Simulation summary

GeSi3O8 [C2/m] by GGA-PBE => hole eff. mass (directional harmonic avg.) 1.346 m_e
Al3 Ga5 Se8 [P3m1], -1% biaxial strain in the (0001) plane by r2SCAN+D3(BJ) => hole eff. mass (directional harmonic avg.) 0.445 m_e, E$_{strained}$ − E$_{unstrained}$ 1.978 meV/atom, mean in-plane stress (negative in compression) -1.308 GPa